Computed values

DFT-PBEsol predicts that KO (Cmce) (+1.5% [100] uniaxial strain) has a mean electron mass of 0.98 m_e.